RPBE//rev-vdW-DF2 run on CC(O)CHCO* dissociation into CHC(C)O* and CO* on Rh(211) finished: forward activation barrier from the adsorbed reactant = 0.19 eV
ωB97M-V//ωB97X-D3(BJ) run on the gas-phase dissociation PH2(OH) → PH2 + OH (remark: not checked against measurements) finished: bond strength (BDE, 0 K) = 3.81 eV
r2SCAN+rVV10 run on bare W(110), reaction HfCp(NMe2)3 → C11H22HfN3* + H* (by C-H scission; HfCp(NMe2)3 = (cyclopentadienyl)tris(dimethylamido)hafnium) at a full inhibitor layer of C6H6 (bound by C6H6 → C6H5* + ½ H2; 2.7 per nm²), less one molecule per cell,, 1.48 nm² cell (remark: not checked against measurements) finished: ΔETS (vs. separated reactants) = -0.76 eV, activation energy from the adsorbed state = 1.44 eV, TS energy on the inhibited surface relative to that on the uninhibited surface, each at its best site = 2.46 eV, reaction energy with the products still adsorbed, referenced to the separated reactants = -2.09 eV
HSE06 (relaxed in HSE06) run on one Cl atom replacing one O atom in a-Ga2O3, at an O site originally bonded to Ga at 1.86 Å, Ga at 1.86 Å, Ga at 1.89 Å, Fermi level at the conduction band minimum, against ½Cl2 and ½O2 (remark: a learned potential made the glass; not checked against measurements; one site in one model; may include the glass's own relaxation; includes a lasting rearrangement of the glass) finished: E^f (q = +1) = 3.69 eV, E^f (q = -1) = 3.73 eV
HSE06 ΔSCF on r2SCAN geometries run on amorphous In-Ga-Zn-O (In:Ga:Zn = 4:1:1), In atom (neighbours O at 2.08, 2.13, 2.13, 2.15 and 2.35 Å; nearest metal In at 3.19 Å; 2.75 Å from the defect) at an O vacancy (charge +2; the missing O was bonded to 2 In and 2 Zn; nearest metals In at 2.0 Å, Zn at 2.4 Å, In at 2.7 Å, Zn at 2.8 Å and In at 3.4 Å) (remark: not checked against measurements; a learned potential made the glass; includes a lasting rearrangement of the glass; without the cell's charged background, about 0.2 eV higher per unit of positive charge) finished: In 3d core-level shift (CLS) from the mean In binding energy in the pristine film = 0.59 eV
r²SCAN run on Mo (molybdenum) [Im-3m], La_Mo at the unstable stacking fault along the 1/2[1-11] slip path on (110) finished: lanthanum Bader net charge at the nearest site to the fault plane = 0.60 e, dNN(La), site closest to fault plane = 2.786 Å, Bader charge of La far from the fault = 0.40 e, distance between La and its closest neighboring atom, far from the fault = 2.776 Å, relaxation volume far from the fault = 8.6 Å^3
optB88-vdW//rev-vdW-DF2 run on reaction Ni(iPr-amd)2* → Ni(CH3CH(CH3)NC(CH3)NC(CH3)CH3)(iPr-amd)* + H* on Al/Ni-terminated NiAl(110) precovered with 0.6 iPr-amd per nm², 1.64 nm² cell, iPr-amd: N,N'-diisopropylacetamidinate (remark: the same calculation in rev-vdW-DF2 missed its lab check on clean surfaces' barriers; the clean surface was searched harder than the layer; it binds differently on the clean surface) finished: ΔΔE_TS (covered − clean, each vs. gas phase) = 0.82 eV
r2SCAN+rVV10 run on Sn(NMe2)4 adsorbed on TiN(111), with a full layer of O in the places of the next N, coverage 1.08 per nm², intact (remark: an idealized termination; a bond of the surface opens) finished: sum of the net atomic Bader charges over the adsorbate = 0.22 e, change in work function on adsorption (ΔΦ) = -3.33 eV
ωB97M-V//ωB97X-D3(BJ) run on gaseous AgCl(PH3), name: chloro(phosphine)silver finished: change in cation energy upon geometry optimization from the neutral structure = -0.10 eV, negative-ion energy change on relaxing from the neutral's geometry = -0.12 eV
HSE06 + transition-state theory with a kT/h prefactor run on interfacial Si dangling bond (O₂Si back-bonds) at the Si(110)/SiO2 interface, 1.4 Å into the amorphous SiO2 from interface 1, total charge 0, reaction: Si• + NH3 → Si-NH2 + H (remark: one path at one site in one model; the released atom ends up bonded, not free; an end point may not be fully relaxed; more than one step, with one saddle converged; not checked against measurements) finished: log10(k_forward [s⁻¹]), ZPE included, at 125 °C = 10.7, log10(k_forward [s⁻¹]), ZPE included, at 400 °C = 11.8
r2SCAN-D4//ωB97X-D3(BJ) run on gas-phase ion-pair dissociation e⁻ + MoOF3 → MoOF2⁺ + F⁻ + e⁻ (remark: not checked against measurements) finished: thermodynamic energy threshold E_thr at 0 K = 10.89 eV
r²SCAN run on amorphous InGaZnO4, In atom (with a share of the trapped electrons; neighbours O at 2.08, 2.19, 2.27 and 2.47 Å; nearest metal In at 2.82 Å; 1.87 Å from the defect) at an O vacancy (charge 0; the missing O was bonded to 3 In and 1 Ga; nearest metals In at 1.9 Å, In at 2.0 Å, In at 2.5 Å, Ga at 2.5 Å and Ga at 2.9 Å) (remark: not checked against measurements; a learned potential made the glass; with the core hole its sign may differ) finished: initial-state In 1s core-level shift (CLS) from the mean In binding energy in the defect-free film = 0.14 eV, In 1s BE shift (initial state only, same atom, defective minus pristine) = -0.27 eV
GGA-PBEsol run on Ru (ruthenium metal) [P6_3/mmc], Ru-site Ar at an ⟨a⟩ edge dislocation of the prismatic slip system, Burgers vector 1/3⟨11-20⟩, line along [0001], glide plane (1-100), one defect per 8.5 Å of line finished: shortest bond length of Ar at the dislocation core = 2.56 Å, Löwdin charge on Ar at the dislocation core = 0.30 e, separation between the most favourable binding site and the centre of the dislocation core = 1.8 Å, ΔV/V (Voronoi) of its most favorable site in the clean core = 21.2 %
rev-vdW-DF2 run on one fluorine atom incorporated on the ruthenium sublattice of RuAl at 4.2 Å below the Al/Ru-terminated (110) face, F relaxes off the site (remark: this method missed its lab check on pure metals) finished: reaction energy for substituting F for Ru, consuming HF(g) and yielding ½ H2(g) and Ru(s) = 2.33 eV
RPBE//r2SCAN+rVV10 run on (2×1) Si(100) with H on every dimer atom, one each, etch step (*O)2(*SiH)SiF + HF(g) + H2O(g) → (*O)2SiF2 + *SiH2 + H2O(g) (HF breaking the Si-Si dimer bond, with H2O as the proton's relay; O inserted in two of its back bonds), 1.18 nm² cell (remark: r2SCAN+rVV10 missed its lab check on barriers) finished: activation barrier relative to the adsorbed state = 1.35 eV, apparent activation barrier relative to the separated reactants = 1.13 eV, reverse activation energy from the adsorbed products = 2.47 eV
HSE06 on r2SCAN+rVV10 geometries run on Mg-substituted rutile TiO2 (8-f.u. supercell, 1 Mg_Ti, 1 oxygen vacancy), lowest arrangement found, (110) film clamped to the lattice of MoO2, space group P1 (remark: not checked against measurements; for one orientation of the dopants) finished: theoretical VBM–CBM gap = 4.04 eV
rev-vdW-DF2 run on decomposition of surface-bound SiH3SiH to surface-bound SiH3 and SiH on silicon-terminated C54-TiSi2(111) (remark: the saddle has no imaginary mode on a rigid slab) finished: d(Si–Si) at the saddle point for the bond being cleaved = 2.60 Å, q_Bader(ads) at the TS = -0.45 e, ZPE(TS) − ZPE(reactant state) = -0.06 eV
HSE06 (partly with r2SCAN force constants) + T-matrix and Boltzmann transport run on zinc-blende AlAs [F-43m], Zr on Al's site, charge +1, no free-carrier scattering, 1e20 defects/cm³ (remark: the same calculation in r2SCAN missed its lab check on dopants that give free carriers; the defect's scattering is probably a little low) finished: average phonon-defect scattering rate at 0.5 THz = 0.058 ns⁻¹, average phonon-defect scattering rate at 1 THz = 1.2 ns⁻¹, average phonon-defect scattering rate at 1.5 THz = 13 ns⁻¹, average phonon-defect scattering rate at 2 THz = 180 ns⁻¹, average phonon-defect scattering rate at 3 THz = 76 ns⁻¹, average phonon-defect scattering rate at 4 THz = 58 ns⁻¹
r2SCAN-D4//ωB97X-D3(BJ) run on the gas-phase dissociative electron attachment e⁻ + C2H5F → CH2F + CH3⁻, parent molecule: fluoroethane (remark: not checked against measurements) finished: thermodynamic energy threshold E_thr at 0 K = 3.71 eV
ωB97M-V//ωB97X-D3(BJ) run on gas-phase ion-pair formation e⁻ + MeSO3H → CH3SO3⁺ (rearranged) + H⁻ + e⁻, parent molecule: methanesulfonic acid (remark: not checked against measurements) finished: thermodynamic energy threshold E_thr at 0 K = 12.40 eV
r²SCAN run on LaIr2Si2 [I4/mmm], r2SCAN structure finished: ballistic conductance per unit area across the (001) plane = 0.529 ×10¹⁵ S/m², ballistic conductance per unit area across the (100) plane = 0.314 ×10¹⁵ S/m², ballistic conductance per unit area across the (110) plane = 0.303 ×10¹⁵ S/m², ballistic conductance per unit area across the (101) plane = 0.359 ×10¹⁵ S/m², ballistic conductance per unit area across the (111) plane = 0.334 ×10¹⁵ S/m²
HSE run on extra H atom at an interstitial site near the amorphous SiO2/amorphous InGaZnO4 interface, 1.9 Å into the amorphous InGaZnO4 from interface 2, bonded to 1 O at charge +1, bonded to 1 O at charge -1 (remark: one site in one model) finished: M_tot (spin) for charge state +1 = 0.00 Bohr magnetons, shortest bond length of the H atom, to O, charge state +1 = 0.985 Å, IAO charge of the H atom, charge state +1 = 0.39 e
r²SCAN run on amorphous In-Ga-Zn-O (In:Ga:Zn = 10:1:1), In atom (neighbours O at 2.12, 2.13, 2.15, 2.18, 2.29 and 2.31 Å; nearest metal In at 3.11 Å; 2.67 Å from the defect) at interstitial H (charge +1; as a hydroxyl; nearest metals In at 2.6 Å, In at 2.7 Å, In at 2.8 Å, Ga at 3.0 Å and In at 3.2 Å) (remark: not checked against measurements; a learned potential made the glass; without the cell's charged background, about 0.2 eV higher per unit of positive charge; with the core hole its sign may differ) finished: initial-state In 1s core-level shift (CLS) from the mean In binding energy in the defect-free film = -0.03 eV, In 1s BE shift (initial state only, same atom, defective minus pristine) = 0.40 eV
B2GP-PLYP-D3(BJ)//ωB97X-D3(BJ) run on the gas-phase dissociative ionization e⁻ + CFCl2Br → CFClBr + Cl⁺ + 2 e⁻ (remark: this method's mean absolute error is over its lab check's limit) finished: thermodynamic energy threshold E_thr at 0 K = 15.97 eV